- monoclinic Ga2O3, Ta_Ga, 4i lattice site bonded to 6 O, mean bond length 2.00 Å, best-case growth environment, elemental-referenced chemical potentials of -2.49 eV (Ta) and -0.17 eV (Ga): r2SCAN with HSE06 band edges + a polaron self-interaction correction (remark: a lower state may be missing; not checked against measurements) formation energy with Fermi level at valence band top (charge +1) -2.34 eV
- CaPtSi (P213), r2SCAN structure: LAK product ρλ of resistivity and mean free path (constant mean free path) 37.8 ×10⁻¹⁶ Ω m²
- the transition state of the gas-phase reaction MoCl5 + Si(NH2)(OSiH3)3 → Mo(NHSi(OSiH3)3)Cl4 + HCl, doublet path; second reactant: a molecular model of an amino group on oxide; surface modeled: silicon oxynitride: ωB97X-D3(BJ) Mo-Cl distance (breaking bond) 2.76 Å, Mo-Cl Mayer bond order (breaking bond) 0.50, H-N distance (breaking bond) 1.52 Å, H-N Mayer bond order (breaking bond) 0.16, Mo-N distance (forming bond) 2.00 Å, Mo-N Mayer bond order (forming bond) 0.86
- CH3C(CH2)CH3 on the Al/Rh-terminated (110) surface of RhAl: optB88-vdW//rev-vdW-DF2 (remark: the same calculation in rev-vdW-DF2 missed its lab check) adsorption energy (negative if bound) -0.89 eV, formation energy (against CH4(g) and H2(g)) 2.38 eV
- gaseous OsO: ωB97M(2)//PBE0-D3(BJ) (remark: spin-orbit coupling is treated only roughly; a ground state's spin is unsure) energy of the broken-symmetry singlet relative to the quintet -17.7 kJ/mol, energy of the triplet relative to the quintet -9.9 kJ/mol
- clean RuAl(110) surface, surface Ru atom (bonded to 6 Al and 4 Ru, and to 2 I and Ti of the adsorbate; 0.4 Å above the adsorbate-free surface's top heavy atom) beside intact adsorbed TiI4, areal coverage of 1.00 per square nanometer: PBEsol ΔSCF on r2SCAN+rVV10 geometries (remark: its lab check passed, but had no case like this; partly dissociated, with a bond stretched by over 18%; at best metastable, as a reacted form is lower) core-level Ru 3d5/2 binding-energy shift (relative to the substrate's own line) 0.38 eV
- Nb2N (No. 162), Co diffusion by exchange with a vacancy, substitutional on the Nb site, paired with V_Nb: r²SCAN (remark: not checked against measurements) solute-vacancy binding energy (positive if they attract) 0.32 eV
- I loss from SiClI2* to give SiClI* and I* on the Si-terminated (210) facet of TiSi (axis convention b < c < a): harmonic transition-state theory on r2SCAN+rVV10//rev-vdW-DF2 (remark: the same calculation in rev-vdW-DF2 missed its lab check on barriers; no saddle, as the path falls straight to the products) log10 of the forward rate constant in s⁻¹ (200 °C) 12.3, log10 of the forward rate constant in s⁻¹ (300 °C) 12.4, log10 of the forward rate constant in s⁻¹ (400 °C) 12.5, log10 of the backward rate constant in s⁻¹ (300 °C, per site at unit coverages) 11.5
- Cl-covered Ge(001)-2×1, reaction GeH2(g) + Cl* → GeH2Cl* (insertion in a surface bond) at a surface Ge atom, 2.56 nm² surface cell: transition-state theory on RPBE//r2SCAN+rVV10 (remark: not checked against measurements; a barrierless path may exist; a lower path may exist) log10 of the rate of crossing the barrier in s⁻¹ (from the gas at 1 Torr, per free site, 300 °C) -0.5, log10 of the rate of crossing the barrier in s⁻¹ (from the gas at 1 Torr, per free site, 400 °C) -0.1, log10 of the rate of crossing the barrier in s⁻¹ (from the gas at 1 Torr, per free site, 500 °C) 0.1
- alpha-quartz SiO2, Al_Si, charge 0, spin 1/2, about C1 symmetry, nucleus: O with 1 Si at 1.60 Å and 1 Al at 1.71 Å, 2.67 Å from the atom with the most spin: HSE (remark: HSE06, which gave the structure, may spread the hole too far; the sign means little, as η is near 1) quadrupole coupling eQVzz/h of ¹⁷O -3.18 MHz, field-gradient asymmetry η 0.98
- amorphous In-Zn oxide (In:Zn = 1:2), O atom (bonded to 2 In and 1 Zn at 1.99 to 2.18 Å), defect-free, quenched sample 1: r²SCAN (remark: such values missed their lab check; a learned potential made the glass) quadrupole coupling C_Q of ¹⁷O 3.81 MHz, field-gradient asymmetry η 0.08
- β-ZrF4(100) with one extra ZrF4 unit, reaction Zr* + 4 F* + 4 HCl(g) → ZrCl4(g) + 4 HF(g) at the added Zr atom (originally bonded to 6 F), 1.54 nm² surface cell: ωB97M-V//r2SCAN+rVV10 (remark: r2SCAN+rVV10 missed its lab check on which materials etch) overall reaction energy per atom removed 2.92 eV